Simulation summary

Task: estimate the MACE-MPA-0 (machine-learned potential) result for sodium aluminum lead oxide (NaAlPb$_{2}$O$_{6}$) [No. 146].
Answer: elastic stiffness constant C$_{44}$ 54.84 GPa, polycrystalline Poisson's ratio ν (Hill average) 0.263, longitudinal sound speed in the polycrystalline material 4.917 km/s, v$_{t}$ (polycrystal) 2.787 km/s and Debye characteristic temperature from elastic data 394.3 K

Task: estimate the PET-MAD-S 1.6 (machine-learned potential) result for CaSrNBr [No. 186].
Answer: elastic stiffness constant C$_{44}$ 31.53 GPa, polycrystalline Poisson's ratio ν (Hill average) 0.224, longitudinal sound speed in the polycrystalline material 4.926 km/s, v$_{t}$ (polycrystal) 2.936 km/s and Debye characteristic temperature from elastic data 342.9 K

Task: estimate the MACE-MPA-0 (machine-learned potential) result for the Au-Ag-Sn compound Au$_{2}$AgSn [No. 119].
Answer: elastic stiffness constant C$_{44}$ 7.86 GPa, polycrystalline Poisson's ratio ν (Hill average) 0.449, longitudinal sound speed in the polycrystalline material 2.739 km/s, v$_{t}$ (polycrystal) 0.833 km/s and Debye characteristic temperature from elastic data 104.8 K

Q: What does DFT (PBEsol) give for delafossite cuprous aluminate [No. 166]?
A: The elastic stiffness constant C$_{44}$ is 38.33 GPa, the polycrystalline Poisson's ratio ν (Hill average) is 0.303, the longitudinal sound speed in the polycrystalline material is 7.553 km/s, the v$_{t}$ (polycrystal) is 4.012 km/s and the Debye characteristic temperature from elastic data is 621.0 K.

Q: What does PET-OMAD-S (machine-learned potential) give for lithium aluminum indium selenide (Li$_{2}$AlInSe$_{4}$) [No. 82]?
A: The elastic stiffness constant C$_{44}$ is 21.65 GPa, the polycrystalline Poisson's ratio ν (Hill average) is 0.317, the longitudinal sound speed in the polycrystalline material is 3.704 km/s, the v$_{t}$ (polycrystal) is 1.917 km/s and the Debye characteristic temperature from elastic data is 220.5 K.

Q: What does DFT (PBEsol) give for lithium yttrium palladium silicide (LiYPdSi) [No. 216]?
A: The elastic stiffness constant C$_{44}$ is 52.49 GPa, the polycrystalline Poisson's ratio ν (Hill average) is 0.314, the longitudinal sound speed in the polycrystalline material is 5.255 km/s, the v$_{t}$ (polycrystal) is 2.736 km/s and the Debye characteristic temperature from elastic data is 360.1 K.

Q: What does MACE-MPA-0 (machine-learned potential) give for magnesium zinc oxide (Mg$_{4}$ZnO$_{5}$) [No. 166]?
A: The elastic stiffness constant C$_{44}$ is 78.34 GPa, the polycrystalline Poisson's ratio ν (Hill average) is 0.244, the longitudinal sound speed in the polycrystalline material is 8.217 km/s, the v$_{t}$ (polycrystal) is 4.783 km/s and the Debye characteristic temperature from elastic data is 739.4 K.

Q: What does PET-OMAD-S (machine-learned potential) give for the Ta-W-V compound Ta$_{2}$WV [No. 123]?
A: The elastic stiffness constant C$_{44}$ is 33.79 GPa, the polycrystalline Poisson's ratio ν (Hill average) is 0.409, the longitudinal sound speed in the polycrystalline material is 3.982 km/s, the v$_{t}$ (polycrystal) is 1.560 km/s and the Debye characteristic temperature from elastic data is 209.0 K.

Task: estimate the PET-OMat-S (machine-learned potential) result for GaIn$_{4}$N$_{2}$Sb$_{3}$ [No. 160].
Answer: elastic stiffness constant C$_{44}$ 14.76 GPa, polycrystalline Poisson's ratio ν (Hill average) 0.365, calculated Vickers hardness (empirical relation) 2.117 GPa, longitudinal sound speed in the polycrystalline material 3.346 km/s, v$_{t}$ (polycrystal) 1.544 km/s and Debye characteristic temperature from elastic data 174.7 K

Task: estimate the PET-OMat-S (machine-learned potential) result for hafnium zirconium copper nitride (Hf$_{2}$ZrCuN) [No. 123].
Answer: elastic stiffness constant C$_{44}$ 65.10 GPa, polycrystalline Poisson's ratio ν (Hill average) 0.280, longitudinal sound speed in the polycrystalline material 5.088 km/s, v$_{t}$ (polycrystal) 2.814 km/s and Debye characteristic temperature from elastic data 364.2 K

Q: What does PET-OMAD-S (machine-learned potential) give for Ga$_{4}$PAs$_{2}$Sb [No. 111]?
A: The elastic stiffness constant C$_{44}$ is 48.65 GPa, the polycrystalline Poisson's ratio ν (Hill average) is 0.249, the calculated Vickers hardness (empirical relation) is 5.645 GPa, the longitudinal sound speed in the polycrystalline material is 4.654 km/s, the v$_{t}$ (polycrystal) is 2.691 km/s and the Debye characteristic temperature from elastic data is 311.0 K.

Task: estimate the PET-MAD-S 1.6 (machine-learned potential) result for sodium gallium sulfide (NaGaS$_{2}$) [No. 122].
Answer: elastic stiffness constant C$_{44}$ 22.96 GPa, polycrystalline Poisson's ratio ν (Hill average) 0.367, longitudinal sound speed in the polycrystalline material 4.197 km/s, v$_{t}$ (polycrystal) 1.924 km/s and Debye characteristic temperature from elastic data 227.8 K

Task: estimate the MACE-MPA-0 (machine-learned potential) result for cupric phosphide [No. 115].
Answer: elastic stiffness constant C$_{44}$ 11.32 GPa, polycrystalline Poisson's ratio ν (Hill average) 0.426, longitudinal sound speed in the polycrystalline material 4.715 km/s, v$_{t}$ (polycrystal) 1.691 km/s and Debye characteristic temperature from elastic data 235.5 K

Task: estimate the SevenNet-0 (machine-learned potential) result for Na5Ga2 [R-3m].
Answer: elastic stiffness constant C$_{44}$ 3.45 GPa and polycrystalline Poisson's ratio ν (Hill average) 0.349

Q: What does MACE-MPA-0 (machine-learned potential) give for lutetium scandium aluminum oxide (LuSc$_{2}$AlO$_{6}$) [No. 146]?
A: The elastic stiffness constant C$_{44}$ is 87.88 GPa, the highest zone-center phonon frequency of the computed cell is 633.8 1/cm, the mixing energy relative to LuSc$_{3}$O$_{6}$ and LuAl$_{3}$O$_{6}$ in the R3 structure is 29.01 meV atom⁻¹, the polycrystalline Poisson's ratio ν (Hill average) is 0.294, the longitudinal sound speed in the polycrystalline material is 7.237 km/s and the v$_{t}$ (polycrystal) is 3.909 km/s.

Q: What does PET-OMat-S (machine-learned potential) give for Na2ZnSnSe4 [I-42m]?
A: The elastic stiffness constant C$_{44}$ is 2.90 GPa, the highest zone-center phonon frequency of the computed cell is 230.9 1/cm and the polycrystalline Poisson's ratio ν (Hill average) is 0.400.

Task: estimate the PET-OMAD-S (machine-learned potential) result for lanthanum ruthenium indium carbide (LaRu$_{2}$In$_{2}$C) [No. 123].
Answer: elastic stiffness constant C$_{44}$ 74.24 GPa, polycrystalline Poisson's ratio ν (Hill average) 0.261, longitudinal sound speed in the polycrystalline material 5.159 km/s, v$_{t}$ (polycrystal) 2.934 km/s and Debye characteristic temperature from elastic data 371.4 K

Task: estimate the SevenNet-l3i5 (machine-learned potential) result for strontium gold indium germanide (SrAuIn$_{2}$Ge) [No. 107].
Answer: elastic stiffness constant C$_{44}$ 6.09 GPa, polycrystalline Poisson's ratio ν (Hill average) 0.423, longitudinal sound speed in the polycrystalline material 2.842 km/s, v$_{t}$ (polycrystal) 1.040 km/s and Debye characteristic temperature from elastic data 119.5 K

Task: estimate the PET-OMat-S (machine-learned potential) result for Ga2Al2AsBi3 [P3m1].
Answer: elastic stiffness constant C$_{44}$ 19.12 GPa, polycrystalline Poisson's ratio ν (Hill average) 0.261, longitudinal sound speed in the polycrystalline material 3.409 km/s, v$_{t}$ (polycrystal) 1.938 km/s and Debye characteristic temperature from elastic data 203.7 K

Task: estimate the PET-OMat-S (machine-learned potential) result for the Ti-Co-Ir compound Ti$_{3}$Co$_{2}$Ir$_{3}$ [No. 189].
Answer: elastic stiffness constant C$_{44}$ 16.34 GPa, polycrystalline Poisson's ratio ν (Hill average) 0.418, longitudinal sound speed in the polycrystalline material 4.548 km/s, v$_{t}$ (polycrystal) 1.706 km/s and Debye characteristic temperature from elastic data 238.9 K

Task: estimate the MACE-MPA-0 (machine-learned potential) result for SnPb$_{2}$S$_{2}$Te [No. 164].
Answer: elastic stiffness constant C$_{44}$ 33.19 GPa, polycrystalline Poisson's ratio ν (Hill average) 0.293, longitudinal sound speed in the polycrystalline material 3.279 km/s, v$_{t}$ (polycrystal) 1.773 km/s and Debye characteristic temperature from elastic data 191.6 K

Q: What does HSE06+D3(BJ) give for TiWS$_{2}$Se$_{2}$ [No. 187]?
A: The elastic stiffness constant C$_{44}$ is 18.34 GPa and the polycrystalline Poisson's ratio ν (Hill average) is 0.241.

Task: estimate the PET-OMAD-S (machine-learned potential) result for CaS2 [I4/mcm].
Answer: elastic stiffness constant C$_{44}$ 36.94 GPa, polycrystalline Poisson's ratio ν (Hill average) 0.221, longitudinal sound speed in the polycrystalline material 6.186 km/s, v$_{t}$ (polycrystal) 3.701 km/s and Debye characteristic temperature from elastic data 448.6 K

Task: estimate the SevenNet-l3i5 (machine-learned potential) result for the In-Lu-Zn compound InLuZn [No. 189].
Answer: elastic stiffness constant C$_{44}$ 21.38 GPa, polycrystalline Poisson's ratio ν (Hill average) 0.374, longitudinal sound speed in the polycrystalline material 3.141 km/s, v$_{t}$ (polycrystal) 1.407 km/s and Debye characteristic temperature from elastic data 169.5 K